Simulation summary

r2SCAN gives RuZrSi in No. 189 (+2.4% shear deformation between [1-100] and [0001]) a mean NN distance of 2.565 Å, a shortest center-to-vertex distance in the Zr coordination polyhedron of 2.701 Å and a longest Zr bond length in the first coordination shell of 3.080 Å.
r2SCAN gives ditantalum pentoxide (Ta2O5) in No. 55 (+2% axial strain along [100] at fixed cross-section) a mean NN distance of 1.863 Å, a shortest center-to-vertex distance in the O coordination polyhedron of 1.820 Å and a longest O bond length in the first coordination shell of 2.057 Å.
r2SCAN gives InRhMg2 in No. 63 (+2.4% shear deformation between [001] and [010]) a mean NN distance of 2.808 Å, a shortest center-to-vertex distance in the Mg coordination polyhedron of 2.781 Å and a longest Mg bond length in the first coordination shell of 3.065 Å.
r2SCAN predicts that dibarium germanate (Ba2GeO4) in No. 14 (keeping the Sr2GeO4 lattice) has a mean NN distance of 1.955 Å and an average first-shell bond length around the Ba site of 2.699 Å.
r2SCAN predicts that Y4Ac2O8IBr in No. 139 (keeping the Ac2La4O8IBr lattice) has a mean NN distance of 2.489 Å and a mean bond length between the Y site and its 4 nearest neighbours of 2.238 Å.
r2SCAN predicts that Hg3Zn2S5 in R3m (on the lattice of Hg3Zn2Se5) has a mean NN distance of 2.541 Å and a mean bond length between the S site and its 4 nearest neighbours of 2.594 Å.
HSE06+D3 predicts that CB4Cl6O in R3m (+1.5% shear strain between [0001] and [11-20]) has a mean NN distance of 1.613 Å, a shortest center-to-vertex distance in the O coordination polyhedron of 1.132 Å and a longest O bond length in the first coordination shell of 1.132 Å.
r2SCAN predicts that hexagonal yttrium disilicide (+3.38% shear deformation between [1-100] and [11-20]) has a mean NN distance of 2.580 Å, a shortest center-to-vertex distance in the Y coordination polyhedron of 3.048 Å and a longest Y bond length in the first coordination shell of 3.122 Å.
r2SCAN predicts that WMoLa2N6 in No. 146 (keeping the Lu2MoWN6 lattice) has a mean NN distance of 1.984 Å and a mean bond length between the La site and its 6 nearest neighbours of 2.557 Å.
PBEsol gives Al3Ir2Ru4Ti3 in No. 164 (keeping the Ti3Ru4Ni2Al3 lattice) a mean NN distance of 2.552 Å and a mean bond length between the Ir site and its 8 nearest neighbours of 2.602 Å.
r2SCAN gives Sn4Ag2In in No. 12 (keeping the PdAg2Sn4 lattice) a mean NN distance of 2.819 Å and a mean bond length between the In site and its 8 nearest neighbours of 2.912 Å.
PBEsol predicts that CoIrTi4 in No. 123 (+3.6% shear deformation between [100] and [001]) has a mean NN distance of 2.572 Å, a shortest center-to-vertex distance in the Ti coordination polyhedron of 2.514 Å and a longest Ti bond length in the first coordination shell of 3.325 Å.
r2SCAN predicts that NbSe in Cmcm (on the lattice of VSe) has a mean NN distance of 2.638 Å and a mean bond length between the Nb site and its 6 nearest neighbours of 2.644 Å.
r2SCAN predicts that Ga5NP4 in No. 44 (keeping the Ga5NAs4 lattice) has a mean NN distance of 2.268 Å and a mean bond length between the P site and its 4 nearest neighbours of 2.418 Å.
HSE06 predicts that Ca2SeF2 in No. 164 (keeping the Ca2SF2 lattice) has a mean NN distance of 2.398 Å and a mean bond length between the Se site and its 6 nearest neighbours of 2.856 Å.
r2SCAN gives CsGeSbCl6 in P312 (on the lattice of CsGeSbBr6) a mean NN distance of 2.823 Å and a mean bond length between the Cl site and its 2 nearest neighbours of 2.717 Å.
r²SCAN+D3(BJ) predicts that Zr2GePTe2 in No. 115 (keeping the Zr2GeAsTe2 lattice) has a mean NN distance of 2.851 Å and a mean bond length between the P site and its 8 nearest neighbours of 2.779 Å.
r2SCAN predicts that AlCd2 in No. 71 (keeping the Ag2Al lattice) has a mean NN distance of 2.759 Å and an average first-shell bond length around the Cd site of 2.905 Å.
r2SCAN predicts that Pd3NiFe12 in No. 221 (keeping the Fe12Co3Ni lattice) has a mean NN distance of 2.434 Å and a mean bond length between the Pd site and its 8 nearest neighbours of 2.479 Å.
r2SCAN predicts that potassium chloroaurate (KAuCl4) in No. 14 (+2.4% axial strain along [010] at fixed cross-section) has a mean NN distance of 2.450 Å, a shortest center-to-vertex distance in the K coordination polyhedron of 3.189 Å and a longest K bond length in the first coordination shell of 3.562 Å.
HSE06 predicts that SnGe3Si6 in No. 44 (+0.75% shear deformation between [001] and [010]) has a mean NN distance of 2.405 Å, a shortest center-to-vertex distance in the Ge coordination polyhedron of 2.399 Å and a longest Ge bond length in the first coordination shell of 2.580 Å.
PBEsol predicts that La3O in P6322 (on the lattice of Y3O) has a mean NN distance of 2.448 Å and a mean bond length between the La site and its 2 nearest neighbours of 2.448 Å.
PBEsol gives Ni3Pd2Co2 in No. 8 (+1.5% shear deformation between [010] and [100]) a mean NN distance of 2.500 Å, a shortest center-to-vertex distance in the Co coordination polyhedron of 2.473 Å and a longest Co bond length in the first coordination shell of 2.635 Å.
r2SCAN gives SnIrF6 in R-3 (on the lattice of PbIrF6) a mean NN distance of 2.049 Å and a mean bond length between the Sn site and its 6 nearest neighbours of 2.175 Å.